Calculated properties

r2SCAN+rVV10 run on BaMg2Ge2 (space group I4/mmm) finished: net magnetization = 0.00 μB/atom
phonons alone in r2SCAN, at 300 K run on KPdPb (space group P21/m, monoclinic) finished: electron λ_mfp (300 K, r2SCAN) = 6.3 nm
r²SCAN run on Sc2Rh2H (space group P4/mmm, tetragonal) finished: calculated VBM–CBM gap = 0.00 eV
vdW-DF3-opt2 run on BaNbTe3 (space group P63/mmc, hexagonal) finished: net magnetization = 0.00 μB/atom